Calculated properties

Calculations on Sr3Ca3HfO8 (space group C2/m) with PBEsol yield an isotropic shear modulus μ (Hill approximation) of 63.54 GPa, a Young's modulus E in the Hill approximation of 157.3 GPa, a maximum zone-centre vibrational frequency of the computational cell of 591.9 cm^-1, an enthalpy of mixing ΔH_mix from the Fm-3m end members Sr6HfO8 and Ca6HfO8 of 29.02 meV per atom, a ν_VRH of 0.238 and a longitudinal acoustic velocity (polycrystalline average) of 6.167 km/s.